DFT results

Compound	Space group	System	Method	Remark	Result
ZnO (zinc(II) oxide)	R3m	+4.5% uniaxial strain along [0001]	PBEsol+D3(BJ)	-	elastic strain energy 9.287 meV atom⁻¹; longitudinal stress in uniaxial tension (+) or compression (−) 6.631 GPa
PbTa2O6 (lead metatantalate)	P4/mmm	+2.25% uniaxial strain along [001], other dimensions held	r²SCAN+rVV10	-	elastic strain energy 7.996 meV atom⁻¹; longitudinal stress in uniaxial tension (+) or compression (−) 7.862 GPa
AlGe2Sb	I-42d	+1.6% biaxial strain in the (001) plane	CHGNet 0.3.0 (machine-learned potential)	doubtful: it relaxed to a cell whose proportions differ from the given one's by over 8%	elastic strain energy 0.580 meV atom⁻¹; average in-plane normal stress (+ tensile, − compressive) 0.188 GPa
K4ZnSb2	R-3m	-2% biaxial strain in the (10-10) plane	r²SCAN+D4	-	elastic strain energy 3.568 meV atom⁻¹; average in-plane normal stress (+ tensile, − compressive) -0.679 GPa
thortveitite (scandium disilicate)	C2/m	+2.4% biaxial strain in the (001) plane	PBEsol	-	elastic strain energy 9.341 meV atom⁻¹; average in-plane normal stress (+ tensile, − compressive) 5.350 GPa
Zr2Ni2Sn	Cmmm	+0.75% biaxial strain in the (010) plane	SevenNet-l3i5 (machine-learned potential)	-	elastic strain energy 0.864 meV atom⁻¹; average in-plane normal stress (+ tensile, − compressive) 1.047 GPa
Sc3ZnAl2	P4/mmm	-1.5% biaxial strain in the (110) plane	MACE-MPA-0 (machine-learned potential)	-	elastic strain energy 5.009 meV atom⁻¹; average in-plane normal stress (+ tensile, − compressive) -2.851 GPa
Sr2Ca2SbBiO	I4mm	-2% uniaxial strain along [001]	r2SCAN	-	elastic strain energy 2.805 meV atom⁻¹; longitudinal stress in uniaxial tension (+) or compression (−) -1.636 GPa
Sn2PtS3Se3	Cm	-1% biaxial strain in the (001) plane	LDA	doubtful: it relaxed to a cell whose proportions differ from the given one's by over 8%	elastic strain energy 1.719 meV atom⁻¹; average in-plane normal stress (+ tensile, − compressive) -1.309 GPa
AlBN2	R3m	+1.6% uniaxial strain along [0001]	CHGNet 0.3.0 (machine-learned potential)	-	elastic strain energy 2.550 meV atom⁻¹; longitudinal stress in uniaxial tension (+) or compression (−) 6.521 GPa
NiPtAg2O4	P2/m	-3% uniaxial strain along [010]	PBEsol	-	elastic strain energy 7.380 meV atom⁻¹; longitudinal stress in uniaxial tension (+) or compression (−) -6.315 GPa
Ge5SSeTe3	Cm	+2% biaxial strain in the (001) plane, other dimensions held	PBEsol	-	elastic strain energy 5.759 meV atom⁻¹; average in-plane normal stress (+ tensile, − compressive) 1.827 GPa